Computed values

At the ωB97X-D3(BJ) level, the gas-phase protolysis Rh(EtCp)(chd) + CH3OH → Rh(CH3O)(chd) + EtCpH (EtCpH: 1-ethylcyclopentadiene, chd: 1,3-cyclohexadiene) shows a distance between the Rh and C atoms of the reacting bond in the first reactant of 2.21 Å, a Rh–C Mayer bond order in the first reactant (reacting bond) of 1.84, a Hirshfeld stockholder charge of the first reactant's rhodium atom of 0.33 e, a reacting H-O bond distance in reactant 2 of 0.96 Å and a Mayer bond order of the reacting H-O bond in the second reactant of 0.98.

According to ωB97X-D3(BJ), the product complex of the gas-phase ligand exchange Rh(C2H5)Cl2 + Zn(C2H5)2 → Rh(C2H5)2Cl + Zn(C2H5)Cl (singlet) has an internuclear distance R(Rh–C) of the additional bond between the two reactant fragments of 2.24 Å, a MBO of the extra Rh–C bond between the two reactants of 0.29, an internuclear distance R(Rh–H) of the additional bond between the two reactant fragments of 1.76 Å, a MBO of the extra Rh–H bond between the two reactants of 0.33, an internuclear distance R(Cl–Zn) of the additional bond between the two reactant fragments of 2.37 Å and a MBO of the extra Cl–Zn bond between the two reactants of 0.44.